{"formula": "CuAl2", "sg": "I4/mcm", "case": "Mn on Cu's site", "xc": "optB86b-vdW on r²SCAN geometries", "magnetic moment of Mn [μB]": 1.80}
{"formula": "Mo", "sg": "Im-3m", "case": "solute Mn on the (110) surface, unreconstructed, with the step along [1-11], on the vicinal (5 4 -1) surface with terraces 11.5 Å wide, one Mn per 8.1 Å of step, with Mn in place of a step-edge Mo atom", "xc": "r²SCAN+rVV10 on rescaled PBEsol geometries", "remark": "relaxed with another moment than this method's", "magnetic moment of Mn [μB]": 3.6}
{"formula": "cubic Al3Sc", "sg": "Pm-3m", "case": "Mn_Sc at the (111) CTB", "xc": "r2SCAN meta-GGA", "magnetic moment of Mn (on the site nearest the fault plane) [μB]": 3.55, "magnetic moment of Mn (far from the fault) [μB]": 3.48}